Task: estimate the HSE06+D3 result for C<sub>7</sub>H<sub>4</sub>Br<sub>2</sub>O (P2<sub>1</sub>/m) (+1.5% biaxial strain in the (010) plane).
Answer: maximum first-shell H–neighbour separation r<sub>max</sub> 1.084 Å and ε<sub>⊥</sub> (normal to the (010) plane) -0.737 %

Q: What does LDA (VWN) give for Fe<sub>5</sub>NbHf<sub>4</sub> (P4/mmm) (no spin) (remark: doubtful: it includes the strain energy of another functional's geometry)?
A: The energy relative to the ferromagnetically initialized state is 0.71 meV per Fe atom.